GaB₃As₄ (P4̄3m) by TPSS → alloy formation enthalpy from the F4̄3m parent compounds GaAs and BAs 175.9 meV/atom
GaBAs2 (P-4m2) by PET-OMAD-S (machine-learned potential) (remark: doubtful: the cell and its end members may not have kept one structure) → alloy formation enthalpy from the F4̄3m parent compounds GaAs and BAs 172.2 meV/atom